Computed values

## GaAlO2 in #166, uniaxial [1-100] strain of +1.2%
PET-MAD-S 1.6 (machine-learned potential) results
volume: 10.3 Å³/atom

## InAl2N3 in #156, (10-10)-plane biaxial strain: +2.25%, cell clamped out of plane
hybrid DFT (HSE06) results
calculated smallest direct gap: 1.926 eV

## V2Ru3Zn in #123
DFT (r2SCAN) results
resistivity from phonons at 300 K (in the basal plane): 25.75 μΩ cm
resistivity from phonons at 300 K (along c): 145.8 μΩ cm
electron-phonon coupling constant λ: 0.490
electrons' mean free path at 300 K: 12.60 nm

## Ir2CuPt in Fm-3m
DFT (LDA) results
volume: 13.6 Å³/atom

## MoIr2Zn in #123
vdW-DF-cx results
remark: without LO-TO splitting
highest zone-center phonon: 249 cm-1

## orthorhombic bismuth metasilicate in #36, (100)-plane biaxial strain: -0.5%
MACE-MPA-0 (machine-learned potential) results
energy relative to the unstrained cell: 0.323 meV/atom
mean in-plane stress, positive in tension: -0.716 GPa

## MgYNO in #26
BEEF-vdW results
formation energy: -2.12 eV/atom

## Ba2SrCa7Mg2 in #107
DFT (PBEsol) results
volume: 41.1 Å³/atom

## TiRu4Al3 in #123
PET-OMat-S (machine-learned potential) results
formation energy: -0.70 eV/atom

## YAsO3 in #160
DFT (r2SCAN) results
mean electronic relative permittivity: 3.227
long-wavelength refractive index (mean over directions): 1.796
birefringence (extraordinary less ordinary index): -0.080

## Sn3Ge4C in #156, +2% strain along [0001], no Poisson relaxation
DFT (PBEsol) results
calculated band gap: 0.00 eV

## Pb2SnI6 in #12
DD-r²SCANH results
calculated smallest direct gap: 3.128 eV